Simulation summary

According to r²SCAN, Ag2 Al1 Pd2 in #139 has a volume of 15.5 Å³ per atom.

At the AMSET without the carriers' screening of phonons (r2SCAN's bands fitted to HSE06's, with spin-orbit coupling) level, Sr3Rh(CN)3 in P63/m shows a share of polar phonons in the pure crystal's scattering of holes at 600 K of 90 %, a ratio of the best axis's peak power factor with holes at 600 K by AMSET to the worst axis's at that doping of 2.7, a peak power factor with holes at 600 K by AMSET along the best axis of 3.0 μW/(cm K²), a conductivity with 10¹⁹ holes per cm³ at 600 K by AMSET of 1 S/cm and a mobility with 10¹⁹ holes per cm³ at 600 K by AMSET of 0.0 cm²/(V s).

According to r²SCAN, C1 Hf3 Sb1 in #63 has a shear modulus of 84 GPa and a Young's modulus of 213 GPa.

At the r²SCAN level, Bi1 O4 Sr2 in #55 shows a net magnetic moment of 0.00 μB per atom.

According to r²SCAN, Ir1 La3 Si2 in #62 has a density of 7.04 g/cm³, an energy above competing phases of 21 meV/atom, a cohesive energy of 5.57 eV/atom and a states at Fermi level of 0.32 per eV per atom.

According to Meep, on r2SCAN, Cu1 In3 Na2 in #8 has a wire-grid extinction ratio at 248 nm of 11.4 dB and a wire-grid transmittance at 248 nm of 40 %.

According to ensemble Monte Carlo (on r2SCAN's valleys corrected by HSE06), Ag1 Ga1 Te3 Zn1 in #8 has a fall of the electrons' velocity between the field of its maximum and twice that field of 11 %, a maximum drift velocity of electrons of 1.07 10⁷ cm/s, a field at which electrons reach 90% of their maximum velocity of 6.8 kV/cm, an electron mobility along the field by Monte Carlo of 2300 cm²/(V s), a mean energy of electrons at 20 kV/cm of 0.229 eV and a mean velocity of electrons over their first 50 nm at 20 kV/cm of 1.71 10⁷ cm/s.

According to HSE06+D3, Be1 Ge1 P2 in #122 has a net magnetic moment of 0.00 μB per atom.